ωB97M-V/C-PCM//B3LYP-D4 predicts that the attack of H3PO4(aq) that breaks the Si–N bond of SiF3-NHSiH3 (a cluster representing silicon nitride) (4 additional explicit water molecules, 1 M etchant, associative mechanism) (remark: this method missed its lab check; another path, with a much lower barrier, may be taken instead; ωB97M-V's Si-N barriers are far below those from measured etch rates) has a Δ‡G at 25 °C (greatest increase from the reactants or any preceding local minimum) of 52.8 kJ/mol and a log10 of the Eyring rate constant per bond (s⁻¹) at 25 °C and 1 M etchant of 3.5. PBEsol + Kubo-Greenwood gives randomly placed Ni vacancies in Ni3Al (Pm-3m) (5.8 per 100 lattice sites, or 8% of the Ni sites, begun with parallel moments, atoms at rest, averaged over directions) (remark: spin-orbit coupling, which is left out, would probably raise it; any ferromagnetism of this host is weak, and may not be real) a spin-up residual resistivity (spin parallel to the initial moments) of 68 micro-ohm cm and a single-spin-channel residual resistivity ρ0 (spin antiparallel to the initial magnetisation) of 91 micro-ohm cm. ωB97M-V/SMD//B3LYP-D4 with 12 explicit outer waters gives the formation of neutral [Bi(C2H5O7P2)(H2O)4] from [Bi(C2H6O7P2)(H2O)6]⁺ in aqueous solution with release of H⁺ and 2 H2O (ligand, in any protonation state: 1-hydroxyethane-1,1-diphosphonate) (remark: this method missed its lab check; the method's mean absolute error on like measurements is 1.6 log units) a pK_a at 25 °C of 2.3 and a standard Gibbs energy of reaction (ΔrG°) at 25 °C of 13.4 kJ/mol. r²SCAN gives v_{O}-La_{Zr} in HZO (Pc) (O site, 1 Hf + 2 Zr neighbours at a mean 2.11 Å, net moment 0 μB at charge +1 and 1 μB at charge 0) (remark: this method missed its lab check) a (0/+1) thermodynamic transition level above the valence band edge of 3.15 eV and a (0/+1) thermodynamic transition level below the conduction band edge of 1.32 eV.